With GGA-PBEsol, we obtain for HgMn₃S₂Te₂ (R3m, #160) (with the lattice vectors of HgZn₃S₂Te₂) a net magnetic moment of 1.75 μB/atom.
With GGA-PBEsol, we obtain for CeSH (P63/mmc) a net magnetic moment of 0.31 μB/atom.
Calculations on MnRuAuAl (F4̄3m, #216) with HSE yield a net magnetic moment of 1.26 μB/atom.
Calculations on Fe₈Co₂SnSi (I4/mmm, #139) with r2SCAN+rVV10 yield a net magnetic moment of 2.00 μB/atom.
Calculations on tetranickel nitride (Pm3̄m, #221) with HSE (remark: doubtful: the cells may be in different spin or electronic states, so their differences needn't come from the stated change) yield a net magnetic moment of 0.53 μB/atom.
With DFT-LDA, we obtain for TaNiCuAl (F4̄3m, #216) (with the lattice vectors of TaIrCuAl) a net magnetic moment of 0.00 μB/atom.
With DFT-LDA, we obtain for Fe₇Co (R3̄m, #166) a net magnetic moment of 2.22 μB/atom.
Calculations on Na₂NiO₂ (P3̄m1, #164) with PBEsol+U+SOC yield a net magnetic moment of 0.32 μB/atom.